Calculated properties

With r²SCAN, we obtain for tetragonal HfZr2Pt9 (No. 123) a K0 of 245 GPa.